First-principles data

Within PBEsol, Y2Ni6B (Fm-3m) (remark: doubtful: the average over energy may be far from the value at the Fermi level itself, and can even change the other way) is found to have a DOS within ~0.2 eV of EF of 0.688 states/eV per atom.